[r2SCAN with spin–orbit coupling] La2YRhO6 [P21/c]: VB spin splitting = 0.00 meV, valence-band spin-splitting coefficient α = 0.00 eV Å, conduction-electron spin splitting = 0.00 meV, linear spin-splitting coefficient of the conduction band = 0.00 eV Å